Simulation summary

- SrPd2As2P2 (#71): DFT (LDA) D(E) averaged from about 0.4 eV below to about 0.4 eV above E_F 0.294 states/eV per atom
- Hf4CuZn3 (#123), Cu(Hf)^{0} center (14-fold site), supercell size: 32 atoms: DFT-r2SCAN D(E) averaged from about 0.4 eV below to about 0.4 eV above E_F 0.643 states/eV per atom
- ZrNi2Si3 (#12), Zn(Si) center (5-fold site), site fraction 1/24: DFT-HSE06 D(E) averaged from about 0.4 eV below to about 0.4 eV above E_F 0.309 states/eV per atom
- NiCu8Al3 (#5), Li(Cu) center (site 5 of 5), site fraction 1/32: DFT-HSE06 D(E) averaged from about 0.4 eV below to about 0.4 eV above E_F 0.269 states/eV per atom